DFT results

| Compound | Symmetry | System | Method | Result | experiment |
|---|---|---|---|---|---|
| Hf₉N₁₆Si₈ | C2/m | - | r²SCAN | compression modulus 171 GPa | - |
| CaNiRuB2 | I-4m2 | - | r²SCAN | formation energy per atom -0.46 eV atom⁻¹ | - |
| PbSe₄Sr₃ | I4/mmm | - | r²SCAN | r2SCAN high-frequency relative permittivity 6.78 | - |
| CuAu-ordered CuAlSe2 | P-4m2 | (001) surface | r2SCAN+rVV10 | surface energy γ 0.49 J/m^2 | - |
| O₁₄Sb₅Y (100) | P2₁ | on: cation | r²SCAN | E_ads(NH₃) on a metal or metalloid ion -1.27 eV | - |
| Ge₂PdY₅ | Cmcm | nitrogen interstitial (Nᵢ) | r²SCAN | N binding energy (one added atom) 3.52 eV; volume occupied by a single inserted N atom -7.4 Å3; net cell magnetic moment change ΔM for one added N atom 0.00 μB | - |
| CuInMo₂O₈ | C2/m | - | HSE | calculated smallest direct gap 2.63 eV; calculated band-gap energy (incl. SOC) 2.53 eV | - |
| L21 GaNi₂Ti | - | - | r²SCAN | shear modulus 56 GPa; Young's modulus of elasticity 153 GPa | - |
| Cu12Zn6TiSi5Te12S12 | C2 | - | r2SCANh | formation energy per atom -0.50 eV atom⁻¹ | - |
| Cl₆Cu₂Re | R3̄ | - | r2SCAN+rVV10 | compression modulus 24 GPa | - |
| Ba₃Bi₄K₅O₂₄Zr₄ | P4̄3m | - | r²SCAN | V/N 14.6 Å^3/atom | - |
| AgNaPd₆ | P6₃/mmc | - | r²SCAN | ρ_calc 10.32 g/cm³; energy above the convex hull of competing phases 49 meV atom⁻¹; E_coh per atom 3.60 eV atom⁻¹; total DOS at the Fermi energy 0.97 per eV per atom | - |
| gamma-CMo | - | - | r²SCAN | r2SCAN resistivity of a square wire of width 8 nm at room temperature 22.5 uOhm cm | - |
| BeTe₄Zn₃ | P3m1 | hydrogen interstitial (Hᵢ) | r2SCAN+rVV10, against HSE06's band edges | donor ionization energy ΔE_D from the conduction band edge 2.17 eV; E_A − E_V 0.41 eV; distance of the deepest charge transition level from the closer band edge 0.41 eV; ΔE_form(H_i, q = +1) at the VBM 1.38 eV | - |
| hexagonal InGaO3 | P63/mmc | - | HSE | calculated VBM–CBM gap 3.31 eV | InGaO3 (β-Ga2O3 type, C2/m): band gap = 3.3 eV (approximate) |
| LiMgSn2Ta3WO16 | P-421m | (001) surface | r²SCAN | ionisation energy I at the semilocal level 6.80 eV; electron affinity at the semilocal level 3.43 eV | - |